Simulation summary

formula & symmetry & case & method & substitution energy [eV] \\
\hline
Ti$_3$Nb$_2$Ru$_5$ & P$\bar{1}$ & Hf substituting for Nb, 1 of 6 replaced & PET-OMAD-S (machine-learned potential) & -1.09 \\
A15 Nb$_3$Te & - & Ga substituting for Nb, 1 of 24 replaced & PET-MAD-S 1.6 (machine-learned potential) & 1.04 \\